Calculated properties

With PBEsol, we obtain for orthorhombic Co1 Ni1 Pt1 (Imm2, #44) a lattice parameter a of 2.621 Å, a lattice parameter b of 3.570 Å, a c lattice constant of 7.760 Å, a crystal density of 14.30 g/cm^3, an average nearest-neighbor distance of 2.530 Å and a shortest nearest-neighbor distance of 2.525 Å.